We ran GGA-PBEsol on PtAl2 (space group Fm-3m) (fluorite-type structure, in biaxial tension in (110), equal strains in the plane, free along its normal) (remark: past the first instability in r2SCAN) and found that its average in-plane true stress at 4% biaxial strain is 4.78 GPa, its average in-plane true stress at 4.5% biaxial strain is 4.92 GPa, its average in-plane true stress at 5% biaxial strain is 4.89 GPa and its average in-plane true stress at 6% biaxial strain is 4.19 GPa. When BAs (space group F-43m) (isotropic in-plane tensile strain, (111) orientation, out-of-plane lattice spacing optimized) is calculated with RPBE, the average in-plane true stress at 12% biaxial strain is 22.2 GPa, the average in-plane true stress at 14% biaxial strain is 23.4 GPa, the average in-plane true stress at 16% biaxial strain is 24.0 GPa, the average in-plane true stress at 18% biaxial strain is 24.2 GPa, the average in-plane true stress at 20% biaxial strain is 24.1 GPa and the average in-plane true stress at 22% biaxial strain is 23.8 GPa. When GeTe (space group R3m) (polar rhombohedral structure, in biaxial tension in (11-20), equal strains in the plane, free along its normal) is calculated with RPBE (remark: past the first instability in r2SCAN), the average in-plane true stress at 8% biaxial strain is 2.37 GPa, the average in-plane true stress at 10% biaxial strain is 2.52 GPa, the average in-plane true stress at 11% biaxial strain is 2.53 GPa, the average in-plane true stress at 12% biaxial strain is 2.52 GPa and the average in-plane true stress at 14% biaxial strain is 2.38 GPa. When WC (space group P-6m2) (WC-type phase, biaxial tension in (11-20), ε_xx = ε_yy, σ_zz = 0, z normal to the plane) is calculated with r²SCAN (remark: past the first instability in r2SCAN), the average in-plane true stress at 12% biaxial strain is 66.9 GPa, the average in-plane true stress at 14% biaxial strain is 69.0 GPa, the average in-plane true stress at 16% biaxial strain is 68.2 GPa and the average in-plane true stress at 18% biaxial strain is 50.9 GPa.